DFT results

Within HSE, Sr₂Sb (I4/mmm, no. 139) is found to have a calculated bandgap energy of 0.00 eV.
Lu2SiI2 (R-3m) was studied in rev-vdW-DF2, where its theoretical density equals 6.94 g/cm3, its E_compound − E_competing phases equals -15 meV/atom and its density of states at the Fermi level equals 0.12 per eV per atom.
Within r²SCAN, UBa₂O₂Br₂F₄ (C2/m, no. 12) is found to have a calculated Kane energy at the minimum direct band gap of 0.00 eV.
HfLaSbO₆ (P312, no. 149) was studied in HSE, where its V/N equals 14.4 A^3/atom.
Ruddlesden-Popper Cd₂Rb₃Cl₇ was studied in r2SCAN+rVV10, where its theoretical density equals 3.44 g/cm3, its E_compound − E_competing phases equals 14 meV/atom and its E_coh per atom equals 3.09 eV/atom.
MoAsTe (P63/mmc) was studied in r2SCAN+D4, where its theoretical density equals 7.40 g/cm3 and its E_compound − E_competing phases equals 20 meV/atom.
Within HSE, Sn₂HfS₆ (P3̄1m, no. 162) is found to have a calculated bandgap energy of 1.54 eV.
Within isotropic Eliashberg theory in r2SCAN, Heusler YAu2In (Fm-3m) is found to have a Tc obtained from the isotropic Eliashberg equations with the r²SCAN functional of 1.6 K.
LiEr2Pd6 (Fm-3m) was studied in r²SCAN, where its V/N equals 16.3 A^3/atom.
WTa₆Ti (Pm3̄, no. 200) was studied in r2SCAN+rVV10, where its theoretical density equals 15.41 g/cm3, its E_compound − E_competing phases equals 53 meV/atom, its E_coh per atom equals 7.90 eV/atom and its density of states at the Fermi level equals 0.56 per eV per atom.
Within r²SCAN, LaKGeS₄ (P2₁, no. 4) is found to have a theoretical density of 3.31 g/cm3, an E_compound − E_competing phases of -35 meV/atom and an E_coh per atom of 4.45 eV/atom.
chalcopyrite MgSiAs2 (I-42d) was studied in GGA-PBEsol, where its lattice thermal conductivity enhancement on complete isotopic purification at 300 K (PBEsol) equals 1.0 %.
Cs2KSc3Zr2S10 (Cm) was studied in r2SCAN+rVV10 (remark: without LO-TO splitting), where its top zone-centre optical mode equals 350 cm-1.
Within r²SCAN, TlCl (Fm-3m) is found to have a ΔEf of -1.17 eV/atom. Experimentally, TlCl (Pm-3m) has a formation enthalpy of -49.37 kcal/mol, or -1.07 eV/atom (298 K).
Al₂BaGe₂ (I4/mmm, no. 139) was studied in r2SCAN, from the optical spectrum, where its Drude plasma frequency equals 2.08 eV.
Within r2SCAN+rVV10, AuK₂Sb (Cmcm, no. 63) is found to have a theoretical density of 5.02 g/cm3, an E_compound − E_competing phases of -37 meV/atom and an E_coh per atom of 2.70 eV/atom.